Simulation summary

| Compound | Case | Method | Remark | Result |
|---|---|---|---|---|
| amorphous HfO2 with 6.7 OH per nm² | reaction [C4H9S]* + HfCp2Cl2 → Cl* + [C4H9S]Hf(C5H5)2Cl (HfCp2Cl2 = dichlorobis(cyclopentadienyl)hafnium) at a full inhibitor layer of butanethiol (bound by BuSH + OH* → C4H9S* + H2O; 3.3 per nm²), less one molecule per cell,, 1.19 nm² cell | optB88-vdW//r²SCAN+rVV10 | not checked against measurements; one patch of a glass that a learned potential made | reaction energy from the separated reactants to the separated products 0.66 eV |
| fragmentation of adsorbed SiH3SiH2SiH2 into SiH3SiH2 and SiH2 adspecies on Si-terminated CoSi2(111) | - | optB88-vdW//rev-vdW-DF2 | the same calculation in rev-vdW-DF2 missed its lab check; a pose with a barely broken bond is lower | reaction barrier measured from the adsorbed reactant 0.29 eV |
| amorphous mixed oxide of indium, gallium and zinc in the atomic proportions 1:1:2 | Zn atom (bonded to 4 O at 1.90 to 2.11 Å), defect-free, quenched sample 2 | r²SCAN with semicore states | such values missed their lab check; a learned potential made the glass | nuclear quadrupole coupling constant C_Q of ⁶⁷Zn 40.7 MHz |
| amorphous GaZnO_x (Ga/Zn = 1/5) | O atom (bonded to 4 Zn; 3.08 Å from the defect) at interstitial H (charge -1; as H on metal; nearest metals Zn at 1.6 Å, Zn at 1.8 Å, Zn at 1.9 Å, Zn at 3.3 Å and Zn at 3.4 Å) | LAK on r²SCAN geometries | such values missed their lab check; a learned potential made the glass; usually not the lowest form at this charge | ¹⁷O NMR quadrupolar coupling parameter C_Q 1.43 MHz |